slab model of the orthorhombic Pbcn Hf0.5Zr0.5O2 (111) surface (free-standing, 5 cation layers), indexed on a 4.9 × 5.7 × 5.2 Å cell, Hf and Zr in alternate planes, at +3% biaxial strain, bare
functional: one-shot HSE06 on r²SCAN+rVV10 orbitals and geometries
remark: not checked against measurements; it may have no barrier to the lower form; only metastable
γ_surf (mean of both faces, relative to the equally strained crystal): 1.26 J/m²
excess energy over the strain-free bulk monoclinic polymorph (P21/c): 548.3 meV per cation

gas-phase dissociative electron attachment e⁻ + PH2(OtBu) → PH2 + OtBu⁻
functional: B2GP-PLYP-D3(BJ)//ωB97X-D3(BJ)
remark: not checked against measurements
thermodynamic threshold (T = 0 K): 1.52 eV

conversion of adsorbed Co(tmeda)Cl2 and adsorbed Al(CH3)3 to adsorbed Co(tmeda)Cl and adsorbed Al(CH3)3Cl on the Al/Co termination of CoAl(110), tmeda: tetramethylethylenediamine
functional: r²SCAN+rVV10//rev-vdW-DF2
remark: this method puts whole depositions too far uphill; the energy of spin polarization is rev-vdW-DF2's; the slab's lower magnetic state isn't used
ΔE of reaction with adsorbates at infinite separation: -0.18 eV

amorphous InGaZnO4 of low density (5.53 g/cm³), Zn atom (bonded to 4 O; 3.32 Å from the defect) at an O vacancy holding two H (charge 0; as two H on metals; the missing O was bonded to 1 Ga and 2 Zn; nearest metals Zn at 1.7 Å, Ga at 2.2 Å, Zn at 2.6 Å, Zn at 3.3 Å and Ga at 3.7 Å)
functional: r2SCAN
remark: not checked against measurements; a learned potential made the glass; includes a lasting rearrangement of the glass; with the core hole its sign may differ
Zn 1s binding energy shift in the initial-state approximation, relative to the Zn mean in the pristine film: -0.29 eV
initial-state contribution to the Zn 1s binding energy shift, referenced to the same atom with no defect present: 0.11 eV

gaseous MoBr4⁻, quartet, anion of: molybdenum tetrabromide
functional: ωB97X-D3(BJ)
zero-point energy: 0.081 eV
lowest harmonic wavenumber ν̃_min: 21 1/cm
maximum harmonic vibrational wavenumber: 300 1/cm

β-Ga2O3:Cl (C2/m, [Cl] = 6.3×10²⁰ cm⁻³, on 1.11% of O sites), periodic array of neutral dopants, site beside 3 Ga (1 of them tetrahedral), at the undoped r2SCAN lattice, no spin-orbit coupling
functional: TASK on r²SCAN geometries
remark: not checked against measurements
EF − E_CBM: 0.773 eV

wurtzite-structure Al0.67Sc0.33N with 2.08% of its cation sites occupied by La, stress-free, one quasi-random Al31Sc16LaN48 cell
functional: r²SCAN+rVV10
remark: this method missed its lab check
high-frequency dielectric constant perpendicular to the c axis: 5.11
ε∞ (E ∥ c): 5.30

the L12 Al3Sc(111) / C11b WSi2(110) junction, listed from the bottom up, matched at 4:7 surface cells, strained by up to 2%, each crystal's close-packed rows turned from the last one's by 10°
functional: RPBE
remark: the same calculation in r2SCAN missed its lab check; an idealized interface
work of adhesion per unit area for WSi2 atop Al3Sc: 2.16 J/m²

reaction Ir(EtCp)(cod)(g) + Al(C2H5)3(g) → IrAl(s) + cyclo[C(CCH2)CHCHCHCH](g) + 7 C2H4(g) + H2(g), cod: 1,5-cyclooctadiene
functional: ωB97M-V with measured sublimation enthalpies and rev-vdW-DF2's formation energy of the solid
remark: this method missed its lab check
heat of reaction at 298 K (ΔH): 5.01 eV

a regular O atom near the interface of amorphous HfO2 on amorphous InGaZn4O7, 1.8 Å into the amorphous InGaZn4O7 from interface 1, total charge +1, reaction: O-H → H on another O, sought towards the channel's middle
functional: HSE06 + transition-state theory with a kT/h prefactor
remark: one path at one site in one model; not checked against measurements
log₁₀ of the forward reaction rate (s⁻¹) including zero-point energy at 125 °C: 10.7
log₁₀ of the forward reaction rate (s⁻¹) including zero-point energy at 400 °C: 11.8

low-density amorphous SiO2, one Xe atom, at one cell's lowest site, centred 3.72 Å from the nearest atom of the undisturbed glass, closest contact Xe to O 3.74 Å
functional: r²SCAN on r²SCAN+rVV10 geometries
remark: not checked against measurements; the glass is a bond-switching model
insertion energy (from the gas phase, negative when bound): -0.10 eV

aluminum nitride (AlN), nitrogen interstitial (N(i)), charge +1, spin 1, about Cs symmetry, nucleus: Al with 4 N at 1.84 to 1.89 Å, 1.89 Å from the atom with the most spin, mean of 2 alike
functional: PBEsol on HSE06 geometries
²⁷Al nuclear quadrupole coupling constant (NQCC): 12.5 MHz
N↑ − N↓ in the atom's Voronoi cell: 0.031 electrons

amorphous In-Zn mixed oxide with a molar In-to-Zn ratio of 1:1, O atom (bonded to 2 In and 1 Zn; 3.42 Å from the defect) at an O vacancy holding one H (charge -1; as H on metal; the missing O was bonded to 4 In; nearest metals In at 1.9 Å, In at 2.1 Å, In at 2.3 Å, In at 2.6 Å and Zn at 3.1 Å)
functional: LAK on r²SCAN geometries
remark: such values missed their lab check; a learned potential made the glass; it may ionize in a larger cell; metals trap two of the electrons, and in HSE06 such forms are almost never as stable as charge +1
oxygen-17 quadrupolar coupling C_Q: 2.77 MHz

single Na impurity in organosilicate low-k glass (SiCOH) with one methyl group for each three Si, charge +1, mean over cells' lowest sites
functional: r2SCAN
remark: this method missed its lab check; the glass is a bond-switching model
nearest-neighbor distance of Na: 2.33 angstrom

CH2NH* → CH2N* + H* on the Al-terminated RuAl(100) surface
functional: harmonic transition-state theory on RPBE//rev-vdW-DF2
base-10 logarithm of the forward reaction rate constant in s⁻¹ at 200 °C: -3.3
base-10 logarithm of the forward reaction rate constant in s⁻¹ at 300 °C: -0.4
base-10 logarithm of the forward reaction rate constant in s⁻¹ at 400 °C: 1.7
log10 of the backward rate constant in site⁻¹ s⁻¹ at 300 °C and unit coverages: -0.9
log₁₀ of the surface reaction probability per collision from the gas phase at 300 °C: -8.1

clean Si(001)-(2×1), reaction H2O(g) → OH* + H* (dissociative adsorption) at neighbouring atoms of two dimers in one row (bare Si and bare Si), 2.36 nm² cell
functional: transition-state theory on HSE06-D3(BJ)//r²SCAN+rVV10
remark: r2SCAN+rVV10 missed its lab check on barriers; the path was followed in a higher electronic state
log10 k (s⁻¹) for barrier crossing from the adsorbed state, 1000 °C: 11.3